Calculated properties

| compound | symmetry | functional | mean electron effective mass [electron masses] |
|---|---|---|---|
| rubidium calcium fluoride Rb2CaF4 | I4/mmm, tetragonal | r2SCAN | 0.54 |
| copper indium selenide Cu9In11Se20 | I-4, tetragonal | r2SCAN+rVV10 | 1.00 |
| mercury tin iodide HgSnI2 | R3m, rhombohedral | r2SCAN+rVV10 | 0.32 |
| H6LiRbSi | P312, trigonal | r2SCAN | 0.48 |